First-principles data

With hybrid DFT (HSE06), we obtain for a neutral missing Si atom (VSi) in Li2SiTeO6 (space group R3) (supercell of 70 atoms) a calculated widest gap near the Fermi level of 2.483 eV, a calculated gap between filled and empty levels of 0.572 eV, a net spin moment of the cell of 4 μB and a largest spin moment on one atom of 0.641 μB.